r2SCAN on HSE06 geometries predicts that Ge on Zr's site next to Hf on Zr's site in monoclinic ZrO2 [P21/c] (charge -1, spin 1/2, about C1 symmetry, nucleus: O with 1 Ge at 1.84 Å and 2 Zr at 2.10 to 2.18 Å, 1.84 Å from the atom with the most spin) (remark: this charge is never the stable one) has a ¹⁷O nuclear quadrupole coupling e²Qq/h of -4.50 MHz and a spin density integrated over the atom's Voronoi cell of 0.077 electrons.

r2SCAN on HSE06 geometries gives Al on Zr's site next to Ti on Hf's site in HfZrO4 [Pc] (polar orthorhombic phase, Hf and Zr in alternate (001) planes, charge -2, spin 1/2, about C1 symmetry, nucleus: O with 1 Ti at 2.11 Å, 2 Zr at 2.15 to 2.31 Å and 1 Hf at 2.18 Å, 2.11 Å from the atom with the most spin) a ¹⁷O nuclear quadrupole coupling e²Qq/h of -1.04 MHz and a spin density integrated over the atom's Voronoi cell of 0.017 electrons.

HSE06 predicts that a nearest-neighbor N_O–N_O pair in polar orthorhombic HfO2 [Pca21, no. 29] (charge +3, spin 1/2, on the O site with 3 Hf at a mean 2.10 Å and the O site with 4 Hf at a mean 2.18 Å, about C1 symmetry, nucleus: O with 3 Hf at 2.02 to 2.10 Å, 2.87 Å from the atom with the most spin) (remark: the electron may be partly the host's own; the sign means little, as η is near 1) has a ¹⁷O nuclear quadrupole coupling e²Qq/h of 1.03 MHz and an electric field gradient asymmetry parameter of 0.93.

r2SCAN on HSE06 geometries gives a nearest-neighbor Vac_O–Hf_Y pair in cubic Y2O3 (charge 0, spin 1/2, on the Y site with 6 O at a mean 2.28 Å, about C1 symmetry, nucleus: O with 4 Y at 2.23 to 2.26 Å, 2.24 Å from the atom with the most spin) a ¹⁷O nuclear quadrupole coupling e²Qq/h of -0.78 MHz and a spin density integrated over the atom's Voronoi cell of 0.055 electrons.

r2SCAN on HSE06 geometries predicts that a nearest-neighbor H_i–Al_Ti pair in anatase TiO2 [I41/amd, no. 141] (charge +1, spin 1/2, about Cs symmetry, nucleus: O with 1 Al at 1.92 Å and 2 Ti at 2.08 to 2.35 Å, with the most spin) (remark: a lower, rearranged state exists) has a ¹⁷O nuclear quadrupole coupling e²Qq/h of -13.1 MHz and a spin density integrated over the atom's Voronoi cell of 0.818 electrons.

r2SCAN on HSE06 geometries gives As on O's site in bixbyite In2O3 [Ia-3] (charge +2, spin 1/2, about C1 symmetry, nucleus: O with 4 In at 2.12 to 2.25 Å, 2.95 Å from the atom with the most spin) (remark: this charge is never the stable one) a ¹⁷O nuclear quadrupole coupling e²Qq/h of 1.98 MHz and a spin density integrated over the atom's Voronoi cell of 0.061 electrons.

r2SCAN on HSE06 geometries gives Hf on Al's site next to Mg on Al's site in θ-Al2O3 [C2/m] (charge +1, spin 1/2, on the Al site with 6 O at a mean 1.93 Å and the Al site with 6 O at a mean 1.93 Å, about C1 symmetry, nucleus: O with 2 Al at 1.73 Å and 1 Mg at 1.97 Å, 2.9 Å from the atom with the most spin) (remark: HSE06, which gave the structure, may spread the hole too far) a ¹⁷O nuclear quadrupole coupling e²Qq/h of 2.67 MHz and a spin density integrated over the atom's Voronoi cell of 0.044 electrons.

PBEsol on HSE06 geometries predicts that a nearest-neighbor Na_Mg–N_O pair in periclase (MgO) (charge +1, spin 1/2, about Cs symmetry, nucleus: O with 6 Mg at 2.09 to 2.15 Å, 2.71 Å from the atom with the most spin, mean of 2 alike) (remark: this charge is never the stable one; the sign means little, as η is near 1) has a ¹⁷O nuclear quadrupole coupling e²Qq/h of -0.68 MHz.

r2SCAN on HSE06 geometries predicts that the Ir_Ti defect in antiferrodistortive SrTiO3 (charge +1, spin 1, about C1 symmetry, nucleus: O with 1 Ti at 1.94 Å, 1 Ir at 1.98 Å and 2 Sr at 2.68 to 2.69 Å, 1.98 Å from the atom with the most spin) (remark: some of the distortion may be the host's own) has a ¹⁷O nuclear quadrupole coupling e²Qq/h of -5.29 MHz and a spin density integrated over the atom's Voronoi cell of 0.051 electrons.

r2SCAN on HSE06 geometries gives the Pt_Sn defect in rutile SnO2 (charge +1, spin 1/2, about D2h symmetry, nucleus: O with 1 Pt at 1.94 Å and 2 Sn at 2.16 Å, 1.94 Å from the atom with the most spin, mean of 2 alike) a ¹⁷O nuclear quadrupole coupling e²Qq/h of -5.78 MHz and a spin density integrated over the atom's Voronoi cell of 0.187 electrons.

r2SCAN on HSE06 geometries predicts that a nearest-neighbor Vac_O–Zn_Ga pair in β-Ga2O3 (charge 0, spin 1/2, on the O site with 3 Ga at a mean 1.91 Å and the Ga site with 6 O at a mean 2.00 Å, about C1 symmetry, nucleus: O with 4 Ga at 1.88 to 2.07 Å, 1.88 Å from the atom with the most spin) (remark: this charge is never the stable one) has a ¹⁷O nuclear quadrupole coupling e²Qq/h of -2.44 MHz and a spin density integrated over the atom's Voronoi cell of 0.040 electrons.

r2SCAN on HSE06 geometries gives a nearest-neighbor Vac_La–N_O pair in hexagonal La2O3 (charge -3, spin 1/2, on the O site with 6 La at a mean 2.73 Å, about C1 symmetry, nucleus: O with 3 La at 2.28 to 2.31 Å, 3.44 Å from the atom with the most spin, mean of 2 alike) (remark: the sign means little, as η is near 1) a ¹⁷O nuclear quadrupole coupling e²Qq/h of 1.05 MHz.

r2SCAN on HSE06 geometries gives Al on Si's site in ZrSiO4 [I41/amd] (charge +1, spin 1, about C2 symmetry, nucleus: O with 1 Si at 1.63 Å and 2 Zr at 2.15 to 2.28 Å, 2.78 Å from the atom with the most spin, mean of 2 alike) (remark: a lower, rearranged state exists) a ¹⁷O nuclear quadrupole coupling e²Qq/h of -2.20 MHz and a spin density integrated over the atom's Voronoi cell of 0.046 electrons.

r2SCAN on HSE06 geometries predicts that Sc on Hf's site in HfSiO4 [I41/amd] (charge +1, spin 1, about C1 symmetry, nucleus: O with 1 Si at 1.65 Å and 2 Hf at 2.18 to 2.28 Å, 4.39 Å from the atom with the most spin) (remark: a lower, rearranged state exists) has a ¹⁷O nuclear quadrupole coupling e²Qq/h of 3.08 MHz and a spin density integrated over the atom's Voronoi cell of 0.238 electrons.

r2SCAN on HSE06 geometries gives the Ag_Si defect in alpha-quartz SiO2 (charge +1, spin 1, about C1 symmetry, nucleus: O with 1 Si at 1.70 Å and 1 Ag at 2.23 Å, 2.94 Å from the atom with the most spin) (remark: a lower, rearranged state exists; may be spin-contaminated) a ¹⁷O nuclear quadrupole coupling e²Qq/h of -12.6 MHz and a spin density integrated over the atom's Voronoi cell of 0.814 electrons.

r2SCAN on HSE06 geometries predicts that a nearest-neighbor Si_Ge–Al_Ge pair in hexagonal GeO2 (charge +1, spin 1, about C1 symmetry, nucleus: O with 1 Si at 1.60 Å and 1 Ge at 1.76 Å, 5.33 Å from the atom with the most spin) has a ¹⁷O nuclear quadrupole coupling e²Qq/h of -5.93 MHz and a spin density integrated over the atom's Voronoi cell of 0.090 electrons.